Calculated properties

r2SCAN+rVV10 gives the (0001) surface of CsLa2Te3 (P63/mmc) a γ<sub>surf</sub> of 0.4 J/m².